DFT results

When Y(EtCp)3 adsorbed on α-cristobalite SiO2(101) with 4.9 single silanols per nm² (coverage 0.61 per nm², intact) is calculated with r2SCAN+rVV10, the shortest interfacial Y-O bond, adsorbate Y to substrate O is 2.50 Å, the largest change in Y–C bond distance upon adsorption is 0.173 Å and the largest change in C-C bond length on adsorption is 0.015 Å.